| compound | space group | method | result |
|---|---|---|---|
| orthorhombic Sn₂RuSc₈ | Immm | r2SCAN meta-GGA | magnetic moment on the ruthenium atom -0.14 Bohr magnetons; magnetic moment on the tin atom -0.08 Bohr magnetons |
| monoclinic NiFe₃P₄ | Pm | r2SCAN meta-GGA | magnetic moment on the nickel atom 0.14 Bohr magnetons |
| tetragonal Np₂AsSe | P4/mmm | r2SCAN meta-GGA | magnetic moment on the arsenic atom -0.12 Bohr magnetons; magnetic moment on the selenium atom -0.03 Bohr magnetons |
| tetragonal Pt₈Pd | I4/mmm | r2SCAN meta-GGA | magnetic moment on the palladium atom 0.37 Bohr magnetons |
| monoclinic NiAsSe | P2₁/c | r2SCAN meta-GGA | magnetic moment on the nickel atom 0.14 Bohr magnetons |
| hexagonal Ga₆PuPa | P-6m2 | r2SCAN meta-GGA | magnetic moment on the protactinium atom -0.66 Bohr magnetons; magnetic moment on the plutonium atom 4.98 Bohr magnetons |
| monoclinic ULaSr₂O₆ | P2₁/c | r²SCAN+U | magnetic moment on the uranium atom 0.90 Bohr magnetons |
| Tutton salt K₂Cu(SO₄)₂·6H₂O | - | r2SCAN meta-GGA | magnetic moment on the copper atom 0.75 Bohr magnetons |
| Eu4AmO(BO3)3 | Cm | r2SCAN meta-GGA | magnetic moment on the americium atom 5.82 Bohr magnetons |
| orthorhombic CrCaSrF₇ | Pnma | r²SCAN+U | magnetic moment on the chromium atom 2.38 Bohr magnetons |
| tetragonal Mn₂CrV | P4/mmm | r2SCAN meta-GGA | magnetic moment on the vanadium atom -2.13 Bohr magnetons; magnetic moment on the chromium atom -2.91 Bohr magnetons; magnetic moment on the manganese atom 3.34 Bohr magnetons |
| monoclinic FeCu₄Li₃O₈ | C2/m | r²SCAN+U | magnetic moment on the iron atom 3.99 Bohr magnetons |
| tetragonal Al₂Ni₉Hf | P4/mmm | r2SCAN meta-GGA | magnetic moment on the hafnium atom -0.04 Bohr magnetons |
| rhombohedral Ta₄Ti | R-3m | r2SCAN meta-GGA | magnetic moment on the titanium atom 0.33 Bohr magnetons |
| orthorhombic FeGd₃O₆ | Cmc2₁ | r²SCAN+U | magnetic moment on the iron atom -3.73 Bohr magnetons |
| tetragonal Pt₄Ni₃Si | I4/mmm | r2SCAN meta-GGA | magnetic moment on the platinum atom 0.20 Bohr magnetons |
| orthorhombic IrCo₅Zr₆ | Cmmm | r2SCAN meta-GGA | magnetic moment on the iridium atom 0.20 Bohr magnetons |
| rhombohedral YCe₃Cs₃S₈ | R-3m | r²SCAN+rVV10 | magnetic moment on the cerium atom 0.71 Bohr magnetons |
| monoclinic NpMn₂Na₃S₆ | C2/m | r2SCAN meta-GGA | magnetic moment on the manganese atom 4.13 Bohr magnetons; magnetic moment on the neptunium atom 2.97 Bohr magnetons |
| tetragonal Co₃Mn₄Cr | P4/mmm | r2SCAN meta-GGA | magnetic moment on the chromium atom -2.87 Bohr magnetons |
| cubic Cd₃KCs₄F₁₂ | Im-3m | r2SCAN meta-GGA | magnetic moment on the cadmium atom 0.08 Bohr magnetons |
| cubic Co₅CuS₈ | F-43m | r2SCAN meta-GGA | magnetic moment on the copper atom -0.06 Bohr magnetons |
| monoclinic PaSr₃Na₂S₆ | C2/m | r²SCAN+rVV10 | magnetic moment on the protactinium atom 0.94 Bohr magnetons |
| trigonal CoNiKCl₆ | P312 | r²SCAN+U+rVV10 | magnetic moment on the nickel atom 1.67 Bohr magnetons; magnetic moment on the chlorine atom 0.04 Bohr magnetons |
| triclinic Cr₂KF₁₂ | P-1 | r²SCAN+U+rVV10 | magnetic moment on the chromium atom 0.51 Bohr magnetons |
| orthorhombic SnMn₂Ti₂ | Cmmm | r2SCAN meta-GGA | magnetic moment on the titanium atom -0.97 Bohr magnetons; magnetic moment on the manganese atom 3.21 Bohr magnetons |
| rhombohedral FeCrMo | R-3m | r2SCAN meta-GGA | magnetic moment on the iron atom 2.33 Bohr magnetons |
| monoclinic Pu₂NpTl₂S₆ | C2/m | r²SCAN+rVV10 | magnetic moment on the neptunium atom 3.07 Bohr magnetons; magnetic moment on the plutonium atom 4.68 Bohr magnetons |
| La3EuO4Cl4 | Pmm2 | r2SCAN meta-GGA | magnetic moment on the europium atom 5.98 Bohr magnetons |
| Rb3Ce3MgSe8 | R-3m | r²SCAN+rVV10 | magnetic moment on the cerium atom 0.42 Bohr magnetons |
| orthorhombic Ag₃Sc₂La₃ | Immm | r2SCAN meta-GGA | magnetic moment on the scandium atom 0.26 Bohr magnetons |
| cubic ZnRhCoFe | F-43m | r2SCAN meta-GGA | magnetic moment on the iron atom 3.13 Bohr magnetons; magnetic moment on the cobalt atom 1.68 Bohr magnetons; magnetic moment on the rhodium atom 0.44 Bohr magnetons; magnetic moment on the zinc atom -0.06 Bohr magnetons |